## wurtzite ZnO with Cd on 4.17% of the cation sites, stress-free, one quasi-random Zn46Cd2O48 cell, single domain
r²SCAN results
remark: not checked against measurements
elastic constant C11: 205 GPa
elastic constant C12: 127 GPa
elastic constant C13: 112 GPa
elastic constant C33: 215 GPa
elastic constant C44: 37 GPa